{"compound": "SnAuBa", "space_group": "P-6m2, #187", "method": "WC", "mean density of states in a window of roughly ±0.2 eV centred on EF [states/eV per atom]": 0.492, "mean Fermi velocity ⟨vF⟩ [10⁵ m/s]": 4.918}
{"compound": "Pt8Fe", "space_group": "I4/mmm, #139", "system": "(110) face, 11.7 Å film", "method": "hybrid DFT (HSE06)", "mean density of states in a window of roughly ±0.2 eV centred on EF [states/eV per atom]": 0.489, "near-EF spin polarization [%]": -10.96, "maximum spin magnetic moment on a single atom [μB]": 3.818}
{"compound": "Cu2Ti3", "space_group": "I4/mmm, #139", "system": "(110) face, 6.5 Å film", "method": "DFT (LDA)", "mean density of states in a window of roughly ±0.2 eV centred on EF [states/eV per atom]": 1.062}
{"compound": "AlCuCo", "space_group": "P21/m, #11", "system": "(100) face, 7.7 Å film", "method": "DFT-PBEsol", "mean density of states in a window of roughly ±0.2 eV centred on EF [states/eV per atom]": 0.881, "near-EF spin polarization [%]": -54.54, "maximum spin magnetic moment on a single atom [μB]": 1.325}
{"compound": "GaPd7As2", "space_group": "I4/mmm, #139", "system": "(100) face, 7.9 Å film", "method": "DFT (r2SCAN)", "mean density of states in a window of roughly ±0.2 eV centred on EF [states/eV per atom]": 0.397}
{"compound": "MoTi2C3", "space_group": "Pnma, #62", "system": "(001) face, 4.6 Å film", "method": "DFT (r2SCAN)", "remark": "doubtful", "mean density of states in a window of roughly ±0.2 eV centred on EF [states/eV per atom]": 0.499}
{"compound": "Al5Ga", "space_group": "P-6m2, #187", "system": "(11-20) face, 4.3 Å film", "method": "DFT-PBEsol", "remark": "doubtful", "mean density of states in a window of roughly ±0.2 eV centred on EF [states/eV per atom]": 0.446}
{"compound": "InCu3Se4", "space_group": "I-42m, #121", "method": "DFT (LDA)", "mean density of states in a window of roughly ±0.2 eV centred on EF [states/eV per atom]": 0.637}
{"compound": "NiPd2Ge4", "space_group": "R-3m, #166", "method": "DFT (r2SCAN)", "mean density of states in a window of roughly ±0.2 eV centred on EF [states/eV per atom]": 0.374}
{"compound": "yttrium monocarbide", "space_group": "C2/m, #12", "system": "(010) face, 8.7 Å film", "method": "HSE12s", "mean density of states in a window of roughly ±0.2 eV centred on EF [states/eV per atom]": 0.655}
{"compound": "Ta5NbMo6", "space_group": "Immm", "system": "(001) surface, 20.3 Å film", "method": "DFT (LDA)", "mean density of states in a window of roughly ±0.2 eV centred on EF [states/eV per atom]": 0.739}
{"compound": "Sc6Mg2N", "space_group": "Fm-3m, #225", "system": "(111) face, 15.7 Å film", "method": "DFT (r2SCAN)", "mean density of states in a window of roughly ±0.2 eV centred on EF [states/eV per atom]": 1.054}
{"compound": "Pd3Pt4", "space_group": "Immm, #71", "method": "DFT-PBEsol", "mean density of states in a window of roughly ±0.2 eV centred on EF [states/eV per atom]": 1.911, "isotropic shear modulus μ (Hill approximation) [GPa]": 64.49, "Hill-averaged Young's modulus [GPa]": 178.3, "Poisson's ratio from the Hill-averaged bulk and shear moduli": 0.382, "longitudinal acoustic velocity (polycrystalline average) [km s⁻¹]": 4.383, "speed of sound (shear waves, polycrystal) [km s⁻¹]": 1.913}
{"compound": "Ta4NbW5", "space_group": "P4/mmm", "system": "(110) surface, 9.1 Å film", "method": "DFT-PBEsol", "mean density of states in a window of roughly ±0.2 eV centred on EF [states/eV per atom]": 0.754}
{"compound": "HfPtPd2", "space_group": "I4/mmm", "method": "BEEF-vdW", "mean density of states in a window of roughly ±0.2 eV centred on EF [states/eV per atom]": 0.384, "mean Fermi velocity ⟨vF⟩ [10⁵ m/s]": 4.965}
{"compound": "Sn2VS6", "space_group": "R-3, #148", "system": "2D slab, 1 layer", "method": "DFT (LDA)", "mean density of states in a window of roughly ±0.2 eV centred on EF [states/eV per atom]": 0.336}